Computed values

formula  system  theory  remark  result
clean TiN(100) surface  MoCl5 adsorbed on a full inhibitor layer of phenol (bound by phenol → C6H5O* + ½ H2; 5.6 per nm²), less one molecule per cell,, 1.78 nm² cell  r²SCAN+rVV10  its electronic state is in doubt; the adsorbed precursor has a lower state, perhaps behind a barrier; the adsorbed precursor is ionized, so this holds only at about one per cell  nearest-neighbor distance from the molecule's Cl to inhibitor H 2.64 Å; height of the precursor Mo atom above the topmost heavy atom of the undisturbed layer 3.5 Å; Bader charge of the adsorbate -0.65 e
amorphous HfO$_{2}$ with 6.7 OH/nm²  (cyclopentadienyl)tris(dimethylamido)hafnium adsorbed on a full inhibitor layer of trimethoxy(phenyl)silane (bound by SiPh(OMe)3 + H* → SiC8H11O2* + CH4O; 2.5 per nm²), less one molecule per cell,, 1.19 nm² cell  transition-state theory on r²SCAN+rVV10  not checked against measurements; one patch of a glass that a learned potential made; the reference layer relaxed to a lower form; with estimated vibrations  Arrhenius activation energy of molecular desorption at 250 °C 0.98 eV; log10 of the desorption prefactor of the molecularly adsorbed species in s⁻¹ at 250 °C 19.1; log10 of the first-order rate constant for molecular desorption in s⁻¹ at 150 °C 7.4; log10 of the first-order rate constant for molecular desorption in s⁻¹ at 250 °C 9.6; log10 of the first-order rate constant for molecular desorption in s⁻¹ at 350 °C 11.1
amorphous SiO$_{2}$ with 4.1 OH/nm²  tricarbonyl(trimethylenemethane)ruthenium adsorbed on a full inhibitor layer of benzoic acid (bound by PhCOOH + OH* → C7H5O2* + H2O; 3.4 per nm²), 1.45 nm² cell  transition-state theory on HSE06-D3(BJ)//r²SCAN+rVV10  not checked against measurements; one patch of a glass that a learned potential made; the slab has a lower form; with estimated vibrations  log10 of the first-order rate constant for molecular desorption in s⁻¹ at 150 °C 12.2
W(110)-(2×1)-O (0.5 ML, threefold hollow sites)  reaction [C6H6N]* + Ru(EtCp)2 → EtCp* + [C6H6N]Ru(EtCp) (Ru(EtCp)2 = bis(ethylcyclopentadienyl)ruthenium) at a full inhibitor layer of aniline (bound by aniline → C6H6N* + ½ H2; 3.5 per nm²), less one molecule per cell,, 1.70 nm² cell  r²SCAN+rVV10  not checked against measurements; a lower path may exist; an inhibitor lifts off the surface, over an unknown barrier; from a constrained structure, not a true saddle  transition-state energy referenced to the reactants at infinite separation 2.50 eV; surface reaction barrier starting from the adsorbed state 3.70 eV
clean (10$\bar{1}$0) facet of Ru  reaction MoCl5 → MoCl4* + Cl* at a full inhibitor layer of aniline (bound by aniline → C6H6N* + ½ H2; 3.3 per nm²), 0.92 nm² cell  r²SCAN+rVV10  not checked against measurements; r2SCAN+rVV10's magnetism here may be an artefact; the inhibitors move aside, over an unknown barrier  reaction energy before product desorption, relative to the separated reactants -1.26 eV